Within DFT-r2SCAN, Ti5Sn (Cmmm, no. 65) is found to have an electron population outside the atomic regions per formula unit of 0.43. S vacancy in Ca2Sb2S5 (P21/c) (site 4e at 0.5 0.01 0.65) was studied in DD-RSH-CAM (remark: further charges may be stable), where its ε(+2/0) − Ev equals 0.92 eV and its Ec − ε(+2/0) equals 1.47 eV. Hf4MnPd (P4/mmm, no. 123) was studied in r2SCAN + spin-orbit coupling, where its orbital moment μL of Mn for spins parallel to the a axis equals -0.039 μB. Y2Ag2Au (I4/mmm, no. 139) was studied in DFT-r2SCAN, where its size of the Au NMR quadrupolar coupling CQ equals 94.2 MHz and its highest nuclear quadrupole resonance frequency of gold equals 47.1 MHz. Within r2SCAN with HSE06 band edges, a tungsten-on-scandium antisite defect in ScWN3 (R3c, no. 161) (assuming phase equilibrium with the bulk decomposition products) (remark: further charges may be stable) is found to have a formation energy with the Fermi level at midgap of -1.36 eV. Y2Au2Al (P4/mbm) was studied in DFT-r2SCAN, where its Au-site Vzz equals 19.4 ×10²¹ V/m², its ηQ(Au) equals 0.09, its size of the Au NMR quadrupolar coupling CQ equals 256 MHz and its highest nuclear quadrupole resonance frequency of gold equals 128 MHz. Within DFT-r2SCAN, SrIrAlSi2 (I-4m2, no. 119) is found to have a ηQ(Si) of 0.16. Within DFT-r2SCAN, SrSO4 (strontium sulfate) (P6_422, no. 181) (at 600 kelvin) is found to have a lattice thermal conductivity of 1.7 W m-1 K-1, an isotopically pure κph of 1.7 W m-1 K-1, a lattice thermal conductivity at a crystallite size of 100 nm of 1.5 W m-1 K-1, a phonon thermal diffusivity Dph of 0.78 mm²/s and an anharmonic linewidth/frequency (heat-capacity-weighted, %) of 4.1. Oxygen-site chlorine in SrAs2O6 (P-31m, no. 162) was studied in r2SCAN with HSE06 band edges (remark: further charges may be stable), where its ε(+1/−1) − Ev equals 4.38 eV and its Ec − ε(+1/−1) equals 1.22 eV. Fe4TeSe3 (Amm2) was studied in r2SCAN+rVV10 shifted to the HSE06 gap, where its direct absorption edge (α = 10 μm⁻¹) equals 2.31 eV, its coefficient of direct absorption for 589 nm light equals 1.9 per μm and its theoretical maximum power conversion efficiency of a 0.5 μm thick solar cell from direct absorption equals 23.2 %. Within DFT-r2SCAN, nitrogen-site carbon in amorphous N18.18O45.45Si36.36 (mean of the sampled sites, Fermi energy at the valence band edge, μC from graphite, other μ from molecular N2) (remark: the same calculation in HSE06 failed its lab check in oxides; a learned potential made the glass; a lower structure may be missing) is found to have a defect formation energy E_f in the +2 charge state of 4.44 eV, a defect formation energy E_f in the +1 charge state of 3.71 eV, a defect formation energy E_f in the 0 charge state of 3.74 eV and a defect formation energy E_f in the -1 charge state of 5.73 eV. Within DFT-r2SCAN, Au-197 Mossbauer data on La5Au2Bi (I4/mcm, no. 140) is found to have an Au quadrupole splitting of 0.79 mm/s, an Au-site Vzz of 6.51 ×10²¹ V/m² and a ηQ(Au) of 0.98. V8Fe (I4/mmm, no. 139) was studied in r2SCAN + spin-orbit coupling, where its orbital contribution to the Fe magnetic moment with spins oriented along the c axis equals 0.030 μB and its orbital moment μL of Fe for spins parallel to the a axis equals 0.032 μB. Y3NiN (Cmcm, no. 63) was studied in DFT-r2SCAN, where its worst-axis ρ0λ equals 200 ×10⁻¹⁶ Ω m². Within DFT-r2SCAN, CoIr5 (C2/m, no. 12) is found to have a ηQ(Co) of 0.13. Within DFT-r2SCAN, amorphous Sc1O1.09N0.27 on GaAs (remark: a learned potential made the glass; this method failed its lab check) is found to have a volumetric mass density of the gate dielectric of 3.675 g/cc and an ion-clamped dielectric constant of the insulator of 4.837.